Formula	Case	Functional	Remark	Result
aqueous cleavage of the Si-O bond of Si(OH)3-OSO2OH (a cluster model of SiO2 in sulfuric acid) by water	associative mechanism, in pure water, 3 extra water molecules treated explicitly	r2SCAN-D4/SMD//B3LYP-D4	this method missed its lab check	Gibbs energy barrier at 25 °C (largest rise from the reactants or any minimum reached first) 35.9 kJ/mol; log10 of the Eyring rate per bond in s⁻¹ (25 °C, in pure water) 6.5
Si–Cl bond cleavage in SiH3-Cl by HF in aqueous solution	1 M etchant, 3 more waters treated explicitly, associative channel	LC-ωPBE-D3(BJ)/SMD//B3LYP-D4	this method missed its lab check; rough, as its top isn't a saddle	Gibbs energy barrier at 25 °C (largest rise from the reactants or any minimum reached first) 43.2 kJ/mol; log10 of the Eyring rate per bond in s⁻¹ (25 °C, 1 mol/L of etchant) 5.2
aqueous Ge(GeH3)(SiH3)(OH)-SiH3 + OH⁻ reaction (Ge–Si cleavage, SiGe cluster model)	1 M etchant, 3 more waters treated explicitly, associative channel	PBE0-D3(BJ)/SMD//B3LYP-D4	this method missed its lab check; ωB97M-V's barriers for Ge and SiGe are far above those from measured etch rates	Gibbs energy barrier at 25 °C (largest rise from the reactants or any minimum reached first) 87.1 kJ/mol; log10 of the Eyring rate per bond in s⁻¹ (25 °C, 1 mol/L of etchant) -2.5
aqueous cleavage of the Si-C bond of Si(OH)3-CH2NH2 (a cluster model of a low-k film, as made or after a plasma) by OH⁻	1 M etchant, 3 more waters treated explicitly, associative channel	LC-ωPBE-D3(BJ)/SMD//B3LYP-D4	this method missed its lab check	Gibbs energy barrier at 25 °C (largest rise from the reactants or any minimum reached first) 107.7 kJ/mol; log10 of the Eyring rate per bond in s⁻¹ (25 °C, 1 mol/L of etchant) -6.1
Si–N bond-breaking reaction between OH⁻ and a cluster mimicking silicon nitride (Si(OH)3-NHSiH3) under aqueous conditions	3 extra explicit H2O, [etchant] = 1 M, associative alternative to the lowest pathway found	DLPNO-CCSD(T)/CBS//B3LYP-D4 plus ωB97M-V/SMD solvation	this method missed its lab check; ωB97M-V's Si-N barriers are far below those from measured etch rates	Gibbs energy barrier at 25 °C (largest rise from the reactants or any minimum reached first) 63.5 kJ/mol
aqueous cleavage of the In-O bond of In(OH)2(H2O)-OSn(OH)3 (a cluster model of an oxide of In, Ga, Zn or Sn, such as IGZO or ITO) by H2O2 (keeping its O-O bond)	plus 3 explicit H2O, etchant conc. 1 M, route beginning with attachment of the incoming group to the metal	ωB97M-V/SMD//B3LYP-D4	this method missed its lab check; the metal has fewer neighbors than in many solids, so may react far more easily than its film; the metal may hold too few waters; ωB97M-V's barriers on metals are below measured ones; forms with a further bridge, which can be much lower, were left out	Gibbs energy barrier at 25 °C (largest rise from the reactants or any minimum reached first) 41.6 kJ/mol; log10 of the Eyring rate per bond in s⁻¹ (25 °C, 1 mol/L of etchant) 5.5
HF attack on a Si(OH)3-GeH3 cluster representing SiGe with Si–Ge bond rupture in aqueous medium	1 M etchant, 3 more waters treated explicitly, associative channel	PBE0-D3(BJ)/SMD//B3LYP-D4	this method missed its lab check; ωB97M-V's barriers for Ge and SiGe are far above those from measured etch rates	Gibbs energy barrier at 25 °C (largest rise from the reactants or any minimum reached first) 55.2 kJ/mol; log10 of the Eyring rate per bond in s⁻¹ (25 °C, 1 mol/L of etchant) 3.1
hydrolytic cleavage of the germanium–tellurium bond of the GeTe model compound GeH2(OH)-TeGeH3 by H3O⁺ in aqueous acid	3 additional explicit water molecules, 1 M etchant, direct pathway without adduct formation	PBE0-D3(BJ)/SMD//B3LYP-D4	this method missed its lab check; probably too high, as the hydronium must stay beside the bond	Gibbs energy barrier at 25 °C (largest rise from the reactants or any minimum reached first) 101.3 kJ/mol; log10 of the Eyring rate per bond in s⁻¹ (25 °C, 1 mol/L of etchant) -4.9
Ga(OH)2(H2O)-SbH2 + H2O2 reaction in water (Ga–Sb bond oxidation, cluster model of GaSb)	explicit solvation by 3 extra H2O, etchant conc. 1 M, nonconcerted oxidation, alternate mechanism to the lowest found	ωB97M-V/C-PCM//B3LYP-D4	this method missed its lab check; a closed shell was kept, though an open one is lower; probably too high, as this functional overestimates saddles with a long O-O bond; the metal has fewer neighbors than in many solids, so may react far more easily than its film; the metal may hold too few waters; ωB97M-V's barriers on metals are below measured ones	Gibbs energy barrier at 25 °C (largest rise from the reactants or any minimum reached first) 126.0 kJ/mol
rupture of the silicon–carbon bond of the low-k organosilicate model compound SiF3-CH3 by the OH⁻ anion in an aqueous medium	1 M etchant, 3 more waters treated explicitly, associative channel	ωB97M-V/SMD//B3LYP-D4	this method missed its lab check	Gibbs energy barrier at 25 °C (largest rise from the reactants or any minimum reached first) 140.0 kJ/mol; log10 of the Eyring rate per bond in s⁻¹ (25 °C, 1 mol/L of etchant) -11.7; log10 of the second-order Eyring rate constant per bond in L mol⁻¹ s⁻¹ (25 °C, dilute limit) -3.5
aqueous cleavage of the Si-N bond of Si(OPO(OH)2)(OH)2-NHSiH3 (a cluster model of nitride in phosphoric acid) by H3PO4	1 M etchant, 3 more waters treated explicitly, associative channel	ωB97M-V/SMD//B3LYP-D4	this method missed its lab check; ωB97M-V's Si-N barriers are far below those from measured etch rates	Gibbs energy barrier at 25 °C (largest rise from the reactants or any minimum reached first) 33.0 kJ/mol; log10 of the Eyring rate per bond in s⁻¹ (25 °C, 1 mol/L of etchant) 7.0
aqueous oxidation of the Si-Si bond of SiH3-SiH3 (a cluster model of silicon) by H2O2 with HCl	3 extra explicit H2O, preassociated etchant at 1 mol/L, concerted oxidation	PBE0-D3(BJ)/SMD//B3LYP-D4	this method missed its lab check	Gibbs energy barrier at 25 °C (largest rise from the reactants or any minimum reached first) 124.0 kJ/mol; log10 of the Eyring rate per bond in s⁻¹ (25 °C, 1 mol/L of preassociated etchant) -8.9
aqueous cleavage of the Ti-N bond of Ti(NH2)3-NHTi(NH2)3 (a cluster model of a nitrogen-rich nitride of Ti) by HCl	with 3 extra waters treated explicitly, 1 mol L⁻¹ preassembled etchant, direct pathway involving no adduct	LC-ωPBE-D3(BJ)/SMD//B3LYP-D4	this method missed its lab check; the metal has fewer neighbors than in many solids, so may react far more easily than its film; the metal may hold too few waters; ωB97M-V's barriers on metals are below measured ones; forms with a further bridge, which can be much lower, were left out	Gibbs energy barrier at 25 °C (largest rise from the reactants or any minimum reached first) 56.2 kJ/mol; log10 of the Eyring rate per bond in s⁻¹ (25 °C, 1 mol/L of preassociated etchant) 3.0
Si–N bond cleavage by F⁻ in the silicon nitride cluster model Si(OH)3-NH2 in aqueous solution	1 M etchant, 2 more waters treated explicitly, associative channel	DLPNO-CCSD(T)/CBS//B3LYP-D4 plus ωB97M-V/SMD solvation	this method missed its lab check; ωB97M-V's Si-N barriers are far below those from measured etch rates	Gibbs energy barrier at 25 °C (largest rise from the reactants or any minimum reached first) 37.2 kJ/mol; log10 of the Eyring rate per bond in s⁻¹ (25 °C, 1 mol/L of etchant) 6.3
aq. HO2⁻ oxidation of GeH2(OH)-SnH3 (Ge-Sn bond, cluster model for GeSn)	concerted oxidation with 3 additional explicit waters, etchant concentration 1 mol L⁻¹	ωB97M-V/C-PCM//B3LYP-D4	this method missed its lab check	Gibbs energy barrier at 25 °C (largest rise from the reactants or any minimum reached first) 47.8 kJ/mol; log10 of the Eyring rate per bond in s⁻¹ (25 °C, 1 mol/L of etchant) 4.4
the aqueous cleavage of the Si-Cl bond of SiCl2(OH)-Cl by OH⁻	3 further explicit waters, etchant at 1 mol/L, an alternative to the lowest path found, direct path with no adduct	ωB97M-V/SMD//B3LYP-D4	this method missed its lab check	Gibbs energy barrier at 25 °C (largest rise from the reactants or any minimum reached first) 68.8 kJ/mol
F⁻ attack on a Ti(OH)3-OTi(OH)3 cluster representing TiO2 with Ti–O bond rupture in aqueous medium	plus 3 explicit H2O, etchant conc. 1 M, route beginning with attachment of the incoming group to the metal	ωB97M-V/SMD//B3LYP-D4	this method missed its lab check; the metal has fewer neighbors than in many solids, so may react far more easily than its film; the metal may hold too few waters; ωB97M-V's barriers on metals are below measured ones; forms with a further bridge, which can be much lower, were left out	Gibbs energy barrier at 25 °C (largest rise from the reactants or any minimum reached first) 43.8 kJ/mol; log10 of the Eyring rate per bond in s⁻¹ (25 °C, 1 mol/L of etchant) 5.1
Si–O bond scission by H3PO4(aq) in the SiF3-OB(OH)2 cluster model of borosilicate glass	1 M etchant, 3 more waters treated explicitly, associative channel	ωB97M-V/C-PCM//B3LYP-D4	this method missed its lab check; rough, as its top isn't a saddle	Gibbs energy barrier at 25 °C (largest rise from the reactants or any minimum reached first) 32.0 kJ/mol; log10 of the Eyring rate per bond in s⁻¹ (25 °C, 1 mol/L of etchant) 7.2
B–O bond cleavage in B(OH)2-OSi(OH)3 (a borosilicate glass cluster model) by H2PO4⁻ in aqueous solution	1 M etchant, 3 more waters treated explicitly, associative channel	ωB97M-V/SMD//B3LYP-D4	this method missed its lab check	Gibbs energy barrier at 25 °C (largest rise from the reactants or any minimum reached first) 37.0 kJ/mol; log10 of the Eyring rate per bond in s⁻¹ (25 °C, 1 mol/L of etchant) 6.3; log10 of the second-order Eyring rate constant per bond in L mol⁻¹ s⁻¹ (25 °C, dilute limit) 6.9
bond-cleaving attack of water, assisted by ethylenediamine (en), on the Si–N bond of the Si3N4 cluster model Si(NH2)3-N(SiH3)2 in the aqueous phase	1 M etchant, 3 more waters treated explicitly, associative channel	LC-ωPBE-D3(BJ)/SMD//B3LYP-D4	this method missed its lab check; probably overstates the barrier, as another protonated group would leave first; ωB97M-V's Si-N barriers are far below those from measured etch rates	Gibbs energy barrier at 25 °C (largest rise from the reactants or any minimum reached first, even off the path) 93.2 kJ/mol; log10 of the Eyring rate per bond in s⁻¹ (25 °C, 1 mol/L of etchant) -3.5
Si–Si backbond rupture by HF2⁻ in an aqueous medium at a Si(100) site modeled as SiHF-Si on an edge of a Si10 cage with H termination	3 extra explicit H2O, [etchant] = 1 M, associative alternative to the lowest pathway found	r2SCAN-D4/SMD//B3LYP-D4	this method missed its lab check; rough, as a constrained structure stands in for a saddle	Gibbs energy barrier at 25 °C (largest rise from the reactants or any minimum reached first) 57.6 kJ/mol
the aqueous cleavage of the Ge-O bond of Ge(OH)F2-OGe(OH)3 (a cluster model of GeO2) by H3PO4	3 further explicit waters, etchant at 1 mol/L, associative path	LC-ωPBE-D3(BJ)/SMD//B3LYP-D4	this method missed its lab check	Gibbs energy barrier at 25 °C (largest rise from the reactants or any minimum reached first, even off the path) 35.0 kJ/mol; log10 of the Eyring rate per bond in s⁻¹ (25 °C, 1 mol/L of etchant) 6.7
the aqueous cleavage of the Si-C bond of Si(OSiH3)3-CH3 (a cluster model of a low-k organosilicate) by H3PO4	3 further explicit waters, etchant at 1 mol/L, direct path with no adduct	ωB97M-V/SMD//B3LYP-D4	this method missed its lab check	Gibbs energy barrier at 25 °C (largest rise from the reactants or any minimum reached first) 194.0 kJ/mol; log10 of the Eyring rate per bond in s⁻¹ (25 °C, 1 mol/L of etchant) -21.2; log10 of the second-order Eyring rate constant per bond in L mol⁻¹ s⁻¹ (25 °C, dilute limit) -21.2
aqueous oxidation of the Si-Si bond of Si(GeH3)(SiH3)(OH)-SiH3 (a cluster model of SiGe) by HO2⁻	stepwise oxidation mechanism, 3 additional explicit waters, etchant concentration 1 mol/L	r2SCAN-D4/SMD//B3LYP-D4	this method missed its lab check	Gibbs energy barrier at 25 °C (largest rise from the reactants or any minimum reached first) 38.3 kJ/mol; log10 of the Eyring rate per bond in s⁻¹ (25 °C, 1 mol/L of etchant) 6.1